Calculated properties

amorphous Al$_{2}$O$_{3}$ surface bearing 7.2 OH groups per nm², reaction O-H* + MoOCl4 → O-MoOCl3* + HCl at a full inhibitor layer of acetylacetone (enol) (bound by Hacac + OH* → C5H7O2* + H2O; 3.6 per nm²), 1.11 nm² slab cell, gas phase at 10 Pa; transition-state theory on optB88-vdW//r2SCAN+rVV10 (remark: not checked against measurements; from a constrained structure, not a true saddle; one patch of a glass that a learned potential made; the adsorbed precursor is ionized, so this holds only at about one per cell; the slab has a lower form; with estimated vibrations); Arrhenius activation energy referenced to the adsorbed state at 400 °C: 1.97 eV; log k (base 10, k in s⁻¹) for the surface reaction from the adsorbed state at 400 °C: -2.5
a-Si$_{3}$N$_{4}$ surface at coverages of 4.3 nm⁻² for F and 4.3 nm⁻² for NH, reaction F* + BuSH → SBu* + HF (BuSH = butanethiol), 1.16 nm² slab cell, gas phase at 10 Pa; transition-state theory on HSE06-D3(BJ)//r2SCAN+rVV10 (remark: r2SCAN+rVV10 missed its lab check on sticking probabilities; its edge-sharing tetrahedra may be unusually reactive; one patch of a glass that a learned potential made; the slab has a lower form); Arrhenius activation energy referenced to the adsorbed state at 250 °C: 1.86 eV; log k (base 10, k in s⁻¹) for the surface reaction from the adsorbed state at 250 °C: -6.7; log10 k$_{r}$ (reverse reaction, k$_{r}$ in s⁻¹) at 250 °C: 2.9; log10 of the probability of reaction per gas-surface collision at 250 °C: -16.8
amorphous Ta$_{2}$O$_{5}$ surface bearing 4.7 OH groups per nm², reaction O-H* + MoO2Cl2 → O-MoO2Cl* + HCl at a full inhibitor layer of aniline (bound by aniline + OH* → C6H6N* + H2O; 3.9 per nm²), less one molecule per cell,, 1.27 nm² slab cell, gas phase at 10 Pa; transition-state theory on optB88-vdW//r2SCAN+rVV10 (remark: not checked against measurements; one patch of a glass that a learned potential made; the slab has a lower form; with estimated vibrations); Arrhenius activation energy referenced to the adsorbed state at 400 °C: 0.65 eV; log k (base 10, k in s⁻¹) for the surface reaction from the adsorbed state at 400 °C: 8.3; log10 k$_{r}$ (reverse reaction, k$_{r}$ in s⁻¹) at 400 °C: 9.9; log10 of the probability of reaction per gas-surface collision at 400 °C: -4.3
amorphous SiO$_{2}$ surface bearing 4.1 OH groups per nm², reaction O-H* + MoO2Cl2 → O-MoO2Cl* + HCl at a full inhibitor layer of (dimethylamino)trimethylsilane (bound by SiMe3(NMe2) + H* → SiC3H9* + C2H7N; 2.8 per nm²), 1.45 nm² slab cell, gas phase at 10 Pa; transition-state theory on HSE06-D3(BJ)//r2SCAN+rVV10 (remark: not checked against measurements; one patch of a glass that a learned potential made; the slab has a lower form; with estimated vibrations); Arrhenius activation energy referenced to the adsorbed state at 400 °C: 1.15 eV; log k (base 10, k in s⁻¹) for the surface reaction from the adsorbed state at 400 °C: 2.8; log10 k$_{r}$ (reverse reaction, k$_{r}$ in s⁻¹) at 400 °C: 7.5; log10 of the probability of reaction per gas-surface collision at 400 °C: -10.3
amorphous HfO$_{2}$ surface bearing 6.7 OH groups per nm², reaction O-H* + Ru(C6H6)(chd) → O-Ru(C6H6)(chd·H)* (Ru(C6H6)(chd) = (benzene)(1,3-cyclohexadiene)ruthenium), 1.19 nm² slab cell, gas phase at 10 Pa; transition-state theory on r2SCAN+rVV10 (remark: this method missed its lab check on sticking probabilities; a lower path may exist; one patch of a glass that a learned potential made); Arrhenius activation energy referenced to the adsorbed state at 250 °C: 1.15 eV; log10 A (s⁻¹), reaction from the adsorbed state, 250 °C: 11.5; log k (base 10, k in s⁻¹) for the surface reaction from the adsorbed state at 250 °C: 0.4; log10 k$_{r}$ (reverse reaction, k$_{r}$ in s⁻¹) at 250 °C: 6.8; log10 of the forward rate per site in s⁻¹ at 250 °C, ignoring the reverse reaction: -2.3
amorphous MoO3 with 4.1 OH per nm² (a model of molybdenum's native oxide), reaction O-H* + MoO2Cl2 → O-MoO2Cl* + HCl at a full inhibitor layer of 3-hexyne (bound by hexyne + H* → C6H11*; 2.7 per nm²), 1.46 nm² cell, gas at 10 Pa; transition-state theory on HSE06-D3(BJ)//r2SCAN+rVV10 (remark: not checked against measurements; from a constrained structure, not a true saddle; one patch of a glass that a learned potential made; the products lie above the transition state; with estimated vibrations); Arrhenius activation energy referenced to the adsorbed state at 400 °C: 1.08 eV; log k (base 10, k in s⁻¹) for the surface reaction from the adsorbed state at 400 °C: 5.2; log10 of the probability of reaction per gas-surface collision at 400 °C: -7.9
bare tungsten(110), reaction Ru(EtCp)2 → C14H17Ru* + H* (by C-H scission; Ru(EtCp)2 = bis(ethylcyclopentadienyl)ruthenium) at a full inhibitor layer of trimethoxy(propyl)silane (bound by Si(nPr)(OMe)3 → SiC5H13O2* + CH2O* + ½ H2; 2.0 per nm²), 1.48 nm² slab cell, gas phase at 10 Pa; transition-state theory on optB88-vdW//r2SCAN+rVV10 (remark: not checked against measurements; the inhibitors move aside, over an unknown barrier; with estimated vibrations); Arrhenius activation energy referenced to the adsorbed state at 250 °C: 1.21 eV; log k (base 10, k in s⁻¹) for the surface reaction from the adsorbed state at 250 °C: 1.0; log10 k$_{r}$ (reverse reaction, k$_{r}$ in s⁻¹) at 250 °C: 3.7; log10 of the probability of reaction per gas-surface collision at 250 °C: -5.9
disordered RuO2 layer on Ru(0001), with 3.8 OH per nm² (a model of ruthenium's native oxide), reaction O-H* + HfCl4 → O-HfCl3* + HCl at a full inhibitor layer of acetic acid (bound by AcOH + OH* → C2H3O2* + H2O; 3.8 per nm²), less one molecule per cell,, 1.57 nm² cell, gas at 10 Pa; transition-state theory on r2SCAN+rVV10 (remark: not checked against measurements; from a constrained structure, not a true saddle; one patch of a glass that a learned potential made; the reference layer relaxed to a lower form; the true top may be higher; with estimated vibrations); Arrhenius activation energy referenced to the adsorbed state at 250 °C: 0.71 eV; log10 A (s⁻¹), reaction from the adsorbed state, 250 °C: 13.1; log k (base 10, k in s⁻¹) for the surface reaction from the adsorbed state at 250 °C: 6.3; log10 of the probability of reaction per gas-surface collision at 250 °C: 0.0
bare Cu(111), reaction HfCp(NMe2)3 → Hf(C5H5)(NMe2)2* + NMe2* (HfCp(NMe2)3 = (cyclopentadienyl)tris(dimethylamido)hafnium) at a full inhibitor layer of benzotriazole (bound by benzotriazole → C6H4N3* + ½ H2; 4.7 per nm²), 1.48 nm² cell, gas at 10 Pa; transition-state theory on r2SCAN+rVV10 (remark: not checked against measurements; a surface atom is drawn up, over an unknown barrier; from a constrained structure, not a true saddle; with estimated vibrations); Arrhenius activation energy referenced to the adsorbed state at 250 °C: 3.72 eV; log10 A (s⁻¹), reaction from the adsorbed state, 250 °C: 9.8; log k (base 10, k in s⁻¹) for the surface reaction from the adsorbed state at 250 °C: -26.0; log10 of the probability of reaction per gas-surface collision at 250 °C: -40.0
AlN(0001) surface terminated by NH$_{2}$ on three quarters of the top Al and by NH$_{3}$ on the remaining quarter, reaction Mo(CO)6 → Mo(CO)5* + CO, 1.00 nm² slab cell, gas phase at 10 Pa; transition-state theory on r2SCAN+rVV10 (remark: this method missed its lab check on sticking probabilities; the polar slab has an unscreened field); Arrhenius activation energy referenced to the adsorbed state at 250 °C: 1.40 eV; log10 A (s⁻¹), reaction from the adsorbed state, 250 °C: 13.1; log k (base 10, k in s⁻¹) for the surface reaction from the adsorbed state at 250 °C: -0.3; log10 k$_{r}$ (reverse reaction, k$_{r}$ in s⁻¹) at 250 °C: 4.0; log10 of the probability of reaction per gas-surface collision at 250 °C: -13.6
bare Ru(0001), reaction Hf(NMe2)4 → C8H23HfN4* + H* (by C-H scission; Hf(NMe2)4 = tetrakis(dimethylamido)hafnium) at a full inhibitor layer of benzenethiol (bound by PhSH → C6H5* + S* + ½ H2; 1.9 per nm²), less one molecule per cell,, 1.57 nm² cell, gas at 10 Pa; transition-state theory on rev-vdW-DF2//r2SCAN+rVV10 (remark: not checked against measurements; with estimated vibrations); Arrhenius activation energy referenced to the adsorbed state at 250 °C: 0.48 eV; log k (base 10, k in s⁻¹) for the surface reaction from the adsorbed state at 250 °C: 8.5; log10 k$_{r}$ (reverse reaction, k$_{r}$ in s⁻¹) at 250 °C: 4.4; log10 of the probability of reaction per gas-surface collision at 250 °C: -1.5
clean TiN(100), reaction Mo(NtBu)2(NMe2)2 → Mo(NtBu)2(NMe2)* + NMe2* (Mo(NtBu)2(NMe2)2 = bis(tert-butylimido)bis(dimethylamido)molybdenum) at a full inhibitor layer of butylphosphonic acid (bound by BuPO3H2 → PC4H10O3* + ½ H2; 5.6 per nm²), 1.78 nm² slab cell, gas phase at 10 Pa; transition-state theory on rev-vdW-DF2//r2SCAN+rVV10 (remark: not checked against measurements; a surface atom is drawn up, over an unknown barrier; from a constrained structure, not a true saddle; its electronic state is in doubt; the inhibitors move aside, over an unknown barrier; with estimated vibrations); Arrhenius activation energy referenced to the adsorbed state at 250 °C: 9.64 eV; log k (base 10, k in s⁻¹) for the surface reaction from the adsorbed state at 250 °C: -84.3; log10 of the probability of reaction per gas-surface collision at 250 °C: -100.1
bare Mo(110), reaction MoO2Cl2 → MoO2Cl* + Cl* at a full inhibitor layer of methoxytrimethylsilane (bound by SiMe3(OMe) → SiC4H11O* + ½ H2; 2.6 per nm²), 1.54 nm² cell, gas at 10 Pa; transition-state theory on optB88-vdW//r2SCAN+rVV10 (remark: not checked against measurements; an unconfirmed saddle; with estimated vibrations); Arrhenius activation energy referenced to the adsorbed state at 400 °C: 0.11 eV; log k (base 10, k in s⁻¹) for the surface reaction from the adsorbed state at 400 °C: 12.4; log10 k$_{r}$ (reverse reaction, k$_{r}$ in s⁻¹) at 400 °C: 9.5; log10 of the forward rate per site in s⁻¹ at 400 °C, ignoring the reverse reaction: 4.2